Task: estimate the DFT-LDA result for a neutral vacant titanium site (site 1 of 2) in orthorhombic Ti2ZrH3 (Ama2) (simulation box of 24 atoms).
Answer: electronic density of states near the Fermi level (within about 0.4 eV) 0.667 states/eV per atom

Task: estimate the DFT (PBE) result for a neutral vacant lanthanum site (7-fold site) in orthorhombic La2GeSi (Amm2) (simulation box of 32 atoms).
Answer: electronic density of states near the Fermi level (within about 0.4 eV) 0.798 states/eV per atom

Task: estimate the DFT (PBEsol) result for monoclinic titanium trialuminide (C2/m).
Answer: electronic density of states near the Fermi level (within about 0.4 eV) 0.352 states/eV per atom

Q: What does DFT (PBE) give for monoclinic Nb6C5?
A: The electronic density of states near the Fermi level (within about 0.4 eV) is 0.345 states/eV per atom.

Task: estimate the DFT (PBEsol) result for a neutral vacant hydrogen site (site 2 of 2) in monoclinic Ga4SrCsH4 (P2/m) (simulation box of 40 atoms).
Answer: electronic density of states near the Fermi level (within about 0.4 eV) 0.175 states/eV per atom

Task: estimate the DFT-LDA result for Zr substituting for Hf in HfTaNbC3 (P-3m1) (1 in 6).
Answer: electronic density of states near the Fermi level (within about 0.4 eV) 0.281 states/eV per atom

Q: What does DFT (PBE) give for a neutral Ge-on-Si antisite (next to 5 Si and 5 W) in W3Ge2Si4 (Fmm2) (27-atom cell)?
A: The electronic density of states near the Fermi level (within about 0.4 eV) is 0.191 states/eV per atom.

Q: What does DFT (PBE) give for L12 Au3Pt (remark: doubtful)?
A: The electronic density of states near the Fermi level (within about 0.4 eV) is 0.438 states/eV per atom and the mixing energy relative to Au and Pt in the Fm-3m structure is 38.87 meV atom⁻¹.

Q: What does optB86b-vdW give for tetragonal Hf2CN (P4/mmm)?
A: The electronic density of states near the Fermi level (within about 0.4 eV) is 0.223 states/eV per atom and the ΔH_mix relative to HfN (Fm-3m) and HfC (Fm-3m) is -63.88 meV atom⁻¹.

Task: estimate the DFT (PBEsol) result for tetragonal AgPtMg2 (P4/mmm).
Answer: electronic density of states near the Fermi level (within about 0.4 eV) 0.317 states/eV per atom

Task: estimate the r2SCAN+SOC result for a gallium-for-silicon substitution (site 1 of 2) in trigonal NbTaSi2C4 (P3m1) (substitution level 1/8).
Answer: electronic density of states near the Fermi level (within about 0.4 eV) 0.317 states/eV per atom

Q: What does DFT (PBEsol) give for a neutral W-on-Nb antisite in NbWS2Se2 (P-6m2) (24-atom cell) (remark: doubtful)?
A: The electronic density of states near the Fermi level (within about 0.4 eV) is 0.325 states/eV per atom.